Calculated properties

Boltzmann equation in r2SCAN, with Mg's mass set to 207 predicts that orthorhombic MgZr₂O₅ in No. 63 (temperature: 300, mass of: Mg, mass: 207.0) has a share of κ_lat due to interband phonon tunnelling at 300 K (r2SCAN, Boltzmann equation, mass substitution on one element) of 6.93 %, a r2SCAN BTE 4ph share of heat-carrying phonon scattering at T = 300 K with mass substitution on one element of 8.7 %, a phonon mean free path at 50% cumulative lattice thermal conductivity at 300 K (BTE, r2SCAN, one element's mass changed) of 65.3 nm, an a-axis lattice thermal conductivity κ_lat at 300 K with mass substitution on one element (r2SCAN, phonon BTE) of 6.98 W m⁻¹ K⁻¹, a b-axis lattice thermal conductivity at 300 K (BTE, r2SCAN) with the atomic mass of one element changed of 5.34 W m⁻¹ K⁻¹ and a lattice thermal conductivity along the c axis at 300 K (BTE, r2SCAN, one element's mass modified) of 5.45 W m⁻¹ K⁻¹. Boltzmann equation in r2SCAN, with Na's mass set to 6.9 gives tetragonal NaZn₂GaTe₄ in No. 121 (temperature: 300, mass of: Na, mass: 6.9) a share of κ_lat due to interband phonon tunnelling at 300 K (r2SCAN, Boltzmann equation, mass substitution on one element) of 3.76 %, a r2SCAN BTE 4ph share of heat-carrying phonon scattering at T = 300 K with mass substitution on one element of 16.6 %, a phonon mean free path at 50% cumulative lattice thermal conductivity at 300 K (BTE, r2SCAN, one element's mass changed) of 29.5 nm, an a-axis lattice thermal conductivity κ_lat at 300 K with mass substitution on one element (r2SCAN, phonon BTE) of 2.28 W m⁻¹ K⁻¹, a b-axis lattice thermal conductivity at 300 K (BTE, r2SCAN) with the atomic mass of one element changed of 2.28 W m⁻¹ K⁻¹ and a lattice thermal conductivity along the c axis at 300 K (BTE, r2SCAN, one element's mass modified) of 2.06 W m⁻¹ K⁻¹. Boltzmann equation in r2SCAN, with In's mass set to 27 predicts that monoclinic In₂Si₂O₇ (indium disilicate) in No. 14 (temperature: 300, mass of: In, mass: 27.0) has a share of κ_lat due to interband phonon tunnelling at 300 K (r2SCAN, Boltzmann equation, mass substitution on one element) of 6.94 %, a r2SCAN BTE 4ph share of heat-carrying phonon scattering at T = 300 K with mass substitution on one element of 8.2 %, a phonon mean free path at 50% cumulative lattice thermal conductivity at 300 K (BTE, r2SCAN, one element's mass changed) of 50.5 nm, an a-axis lattice thermal conductivity κ_lat at 300 K with mass substitution on one element (r2SCAN, phonon BTE) of 10.62 W m⁻¹ K⁻¹, a b-axis lattice thermal conductivity at 300 K (BTE, r2SCAN) with the atomic mass of one element changed of 9.02 W m⁻¹ K⁻¹ and a lattice thermal conductivity along the c axis at 300 K (BTE, r2SCAN, one element's mass modified) of 9.43 W m⁻¹ K⁻¹. Boltzmann equation in r2SCAN, with Hg's mass set to 107.9 gives triclinic Hg₂Mo₂O₇ in No. 2 (temperature: 300, mass of: Hg, mass: 107.9) a share of κ_lat due to interband phonon tunnelling at 300 K (r2SCAN, Boltzmann equation, mass substitution on one element) of 18.84 %, a r2SCAN BTE 4ph share of heat-carrying phonon scattering at T = 300 K with mass substitution on one element of 18.7 %, a phonon mean free path at 50% cumulative lattice thermal conductivity at 300 K (BTE, r2SCAN, one element's mass changed) of 9.0 nm, an a-axis lattice thermal conductivity κ_lat at 300 K with mass substitution on one element (r2SCAN, phonon BTE) of 2.89 W m⁻¹ K⁻¹, a b-axis lattice thermal conductivity at 300 K (BTE, r2SCAN) with the atomic mass of one element changed of 2.04 W m⁻¹ K⁻¹ and a lattice thermal conductivity along the c axis at 300 K (BTE, r2SCAN, one element's mass modified) of 2.68 W m⁻¹ K⁻¹. Boltzmann equation in r2SCAN, with Se's mass set to 32 predicts that cubic ordered Mg₀.₇₅Zn₀.₂₅Se in No. 215 (temperature: 300, mass of: Se, mass: 32.0) has a share of κ_lat due to interband phonon tunnelling at 300 K (r2SCAN, Boltzmann equation, mass substitution on one element) of 1.51 %, a r2SCAN BTE 4ph share of heat-carrying phonon scattering at T = 300 K with mass substitution on one element of 10.1 %, a phonon mean free path at 50% cumulative lattice thermal conductivity at 300 K (BTE, r2SCAN, one element's mass changed) of 92.0 nm, an a-axis lattice thermal conductivity κ_lat at 300 K with mass substitution on one element (r2SCAN, phonon BTE) of 13.21 W m⁻¹ K⁻¹, a b-axis lattice thermal conductivity at 300 K (BTE, r2SCAN) with the atomic mass of one element changed of 13.21 W m⁻¹ K⁻¹ and a lattice thermal conductivity along the c axis at 300 K (BTE, r2SCAN, one element's mass modified) of 13.21 W m⁻¹ K⁻¹. Boltzmann equation in r2SCAN+D4, with Lu's mass set to 45 gives monoclinic LuSbS₃ in No. 11 (temperature: 300, mass of: Lu, mass: 45.0) a share of κ_lat due to interband phonon tunnelling at 300 K (r2SCAN, Boltzmann equation, mass substitution on one element) of 3.66 %, a r2SCAN BTE 4ph share of heat-carrying phonon scattering at T = 300 K with mass substitution on one element of 4.1 %, a phonon mean free path at 50% cumulative lattice thermal conductivity at 300 K (BTE, r2SCAN, one element's mass changed) of 51.9 nm, an a-axis lattice thermal conductivity κ_lat at 300 K with mass substitution on one element (r2SCAN, phonon BTE) of 4.81 W m⁻¹ K⁻¹, a b-axis lattice thermal conductivity at 300 K (BTE, r2SCAN) with the atomic mass of one element changed of 8.28 W m⁻¹ K⁻¹ and a lattice thermal conductivity along the c axis at 300 K (BTE, r2SCAN, one element's mass modified) of 1.04 W m⁻¹ K⁻¹. Boltzmann equation in r2SCAN, with Be's mass set to 36 gives ZnBe2Te3 in Imm2 (temperature: 300, mass of: Be, mass: 36.0) a share of κ_lat due to interband phonon tunnelling at 300 K (r2SCAN, Boltzmann equation, mass substitution on one element) of 0.37 %, a r2SCAN BTE 4ph share of heat-carrying phonon scattering at T = 300 K with mass substitution on one element of 9.8 %, a phonon mean free path at 50% cumulative lattice thermal conductivity at 300 K (BTE, r2SCAN, one element's mass changed) of 168.5 nm, an a-axis lattice thermal conductivity κ_lat at 300 K with mass substitution on one element (r2SCAN, phonon BTE) of 21.53 W m⁻¹ K⁻¹, a b-axis lattice thermal conductivity at 300 K (BTE, r2SCAN) with the atomic mass of one element changed of 18.18 W m⁻¹ K⁻¹ and a lattice thermal conductivity along the c axis at 300 K (BTE, r2SCAN, one element's mass modified) of 19.11 W m⁻¹ K⁻¹. Boltzmann equation in r2SCAN+rVV10, with In's mass set to 69.7 gives trigonal Mg₂In₂S₅ in No. 164 (temperature: 300, mass of: In, mass: 69.7) a share of κ_lat due to interband phonon tunnelling at 300 K (r2SCAN, Boltzmann equation, mass substitution on one element) of 2.96 %, a r2SCAN BTE 4ph share of heat-carrying phonon scattering at T = 300 K with mass substitution on one element of 12.6 %, a phonon mean free path at 50% cumulative lattice thermal conductivity at 300 K (BTE, r2SCAN, one element's mass changed) of 34.0 nm, an a-axis lattice thermal conductivity κ_lat at 300 K with mass substitution on one element (r2SCAN, phonon BTE) of 8.52 W m⁻¹ K⁻¹, a b-axis lattice thermal conductivity at 300 K (BTE, r2SCAN) with the atomic mass of one element changed of 8.52 W m⁻¹ K⁻¹ and a lattice thermal conductivity along the c axis at 300 K (BTE, r2SCAN, one element's mass modified) of 1.45 W m⁻¹ K⁻¹. Boltzmann equation in r2SCAN, with Be's mass set to 8.1 predicts that rhombohedral ZnBe₃Se₄ in No. 160 (temperature: 300, mass of: Be, mass: 8.1) has a share of κ_lat due to interband phonon tunnelling at 300 K (r2SCAN, Boltzmann equation, mass substitution on one element) of 0.89 %, a r2SCAN BTE 4ph share of heat-carrying phonon scattering at T = 300 K with mass substitution on one element of 8.6 %, a phonon mean free path at 50% cumulative lattice thermal conductivity at 300 K (BTE, r2SCAN, one element's mass changed) of 99.0 nm, an a-axis lattice thermal conductivity κ_lat at 300 K with mass substitution on one element (r2SCAN, phonon BTE) of 31.68 W m⁻¹ K⁻¹, a b-axis lattice thermal conductivity at 300 K (BTE, r2SCAN) with the atomic mass of one element changed of 31.68 W m⁻¹ K⁻¹ and a lattice thermal conductivity along the c axis at 300 K (BTE, r2SCAN, one element's mass modified) of 18.25 W m⁻¹ K⁻¹. Boltzmann equation in r2SCAN, with P's mass set to 50.9 gives wurtzite-derived Zn₂PN₃ (temperature: 300, mass of: P, mass: 50.9) a share of κ_lat due to interband phonon tunnelling at 300 K (r2SCAN, Boltzmann equation, mass substitution on one element) of 0.63 %, a r2SCAN BTE 4ph share of heat-carrying phonon scattering at T = 300 K with mass substitution on one element of 4.7 %, a phonon mean free path at 50% cumulative lattice thermal conductivity at 300 K (BTE, r2SCAN, one element's mass changed) of 296.1 nm, an a-axis lattice thermal conductivity κ_lat at 300 K with mass substitution on one element (r2SCAN, phonon BTE) of 29.76 W m⁻¹ K⁻¹, a b-axis lattice thermal conductivity at 300 K (BTE, r2SCAN) with the atomic mass of one element changed of 27.63 W m⁻¹ K⁻¹ and a lattice thermal conductivity along the c axis at 300 K (BTE, r2SCAN, one element's mass modified) of 33.05 W m⁻¹ K⁻¹. Boltzmann equation in r2SCAN, with Se's mass set to 32.1 gives stannite CuZn₂GaSe₄ (temperature: 300, mass of: Se, mass: 32.1) a share of κ_lat due to interband phonon tunnelling at 300 K (r2SCAN, Boltzmann equation, mass substitution on one element) of 1.10 %, a r2SCAN BTE 4ph share of heat-carrying phonon scattering at T = 300 K with mass substitution on one element of 19.8 %, a phonon mean free path at 50% cumulative lattice thermal conductivity at 300 K (BTE, r2SCAN, one element's mass changed) of 249.9 nm, an a-axis lattice thermal conductivity κ_lat at 300 K with mass substitution on one element (r2SCAN, phonon BTE) of 14.09 W m⁻¹ K⁻¹, a b-axis lattice thermal conductivity at 300 K (BTE, r2SCAN) with the atomic mass of one element changed of 14.09 W m⁻¹ K⁻¹ and a lattice thermal conductivity along the c axis at 300 K (BTE, r2SCAN, one element's mass modified) of 15.02 W m⁻¹ K⁻¹. Boltzmann equation in r2SCAN, with Mg's mass set to 79 gives monoclinic Mg₃TeSe₂ in No. 9 (temperature: 300, grain: 20, mass of: Mg, mass: 79.0) a share of κ_lat due to interband phonon tunnelling at 300 K (r2SCAN, Boltzmann equation, mass substitution on one element) of 2.15 %, a r2SCAN BTE 4ph share of heat-carrying phonon scattering at T = 300 K with mass substitution on one element of 12.4 %, a phonon mean free path at 50% cumulative lattice thermal conductivity at 300 K (BTE, r2SCAN, one element's mass changed) of 89.9 nm, an a-axis lattice thermal conductivity κ_lat at 300 K with mass substitution on one element (r2SCAN, phonon BTE) of 7.78 W m⁻¹ K⁻¹, a b-axis lattice thermal conductivity at 300 K (BTE, r2SCAN) with the atomic mass of one element changed of 6.95 W m⁻¹ K⁻¹ and a lattice thermal conductivity along the c axis at 300 K (BTE, r2SCAN, one element's mass modified) of 7.97 W m⁻¹ K⁻¹.